First-principles data

ordered In0.5Ga0.5Se [C2/c]
functional: rev-vdW-DF2
energy of formation: -0.51 eV per atom

ordered ZrS0.5Se1.5 [P1]
functional: evGW0@PBEsol
calculated band gap: 1.22 eV